* OH-covered a-Ta2O5 with 4.7 OH nm⁻², reaction O-Zr(NMe2)3* + H2O → O-Zr(NMe2)2(OH)* + HNMe2 (co-reactant's ligand exchange; following O-H* + Zr(NMe2)4 → O-Zr(NMe2)3* + HNMe2; the grafted Zr is bonded to two O and one OH of the surface), 1.27 nm² simulation cell: RPBE//r2SCAN+rVV10 (remark: not checked against measurements; one patch of a glass that a learned potential made; other bonds change too; the reference surface relaxed to a lower form; the starting fragment isn't quite the equation's) reaction energy ΔE, separated reactants → separated products -1.02 eV, pre-desorption reaction energy, from separated reactants to adsorbed products -1.01 eV, desorption energy of the gas-phase product 0.00 eV
* MgO in Fm-3m, Sb on Mg's site, charge -1, no free-carrier scattering, 1e20 defects/cm³: r2SCAN + T-matrix and Boltzmann transport (remark: this method missed its lab check on dopants that give free carriers) average phonon-defect relaxation rate 1/τ at 2 THz, mass mismatch only 2.4 ns⁻¹, average phonon-defect relaxation rate 1/τ at 3 THz, mass mismatch only 32 ns⁻¹, average phonon-defect relaxation rate 1/τ at 4 THz, mass mismatch only 400 ns⁻¹, average phonon-defect relaxation rate 1/τ at 6 THz, mass mismatch only 68 ns⁻¹, average phonon-defect relaxation rate 1/τ at 8 THz, mass mismatch only 29 ns⁻¹, average phonon-defect relaxation rate 1/τ at 12 THz, mass mismatch only 21 ns⁻¹
* interstitial H in amorphous In-Zn oxide (In:Zn = 1:5): DD-PBE0 (remark: a learned potential made the glass; not checked against measurements; some of its traps are shallow in r2SCAN, and may ionise in a larger cell) standard deviation over sites of the energy difference ΔE (hydroxyl adjacent to two trapped electrons minus hydride) at charge -1 0.45 eV
* HfB2 in P6/mmm, interstitial Si: r2SCAN meta-GGA (remark: not checked against measurements; may not be converged with the cell's size; it pushes an atom of B off its site) heat of solution of Si from bulk silicon 8.57 eV
* gaseous Sc(OH), name: hydroxoscandium: binary-encounter-Bethe (BEB) theory on G0W0 levels//ωB97X-D3(BJ) (remark: not checked against measurements; spin-contaminated) k_ion (Maxwellian electrons, k_BT = 2 eV) 2.1e-15 m³/s, k_ion (Maxwellian electrons, k_BT = 3 eV) 7.9e-15 m³/s, k_ion (Maxwellian electrons, k_BT = 5 eV) 2.7e-14 m³/s, k_ion (Maxwellian electrons, k_BT = 10 eV) 8.2e-14 m³/s
* non-crystalline In–Ga–Zn oxide with [In]:[Ga]:[Zn] = 2:1:1, O atom (bonded to 1 In and 3 Zn; 3.09 Å from the defect) at an O vacancy (charge +2; the missing O was bonded to 2 In, 1 Ga and 1 Zn; nearest metals In at 2.1 Å, Ga at 2.4 Å, In at 2.7 Å, Zn at 2.7 Å and In at 3.5 Å): LAK on r2SCAN geometries (remark: such values missed their lab check; a learned potential made the glass; the sign means little, as η is near 1) ¹⁷O QCC (C_Q) 3.69 MHz
* SrF2 in Fm-3m, (110) cleavage, fluorite type, stepped separation surface, surface cell 4.09 × 11.58 Å: r2SCAN+rVV10 on r2SCAN geometries (remark: not checked against measurements) Griffith work of fracture after relaxation (both fracture surfaces together, lowest-energy structure identified by r2SCAN) 1.394 J m-2
* dissociation of adsorbed SiF into adsorbed F and Si on Ir(100): optB88-vdW//rev-vdW-DF2 (remark: not checked against measurements) reaction energy at infinite separation of the adsorbed species 1.68 eV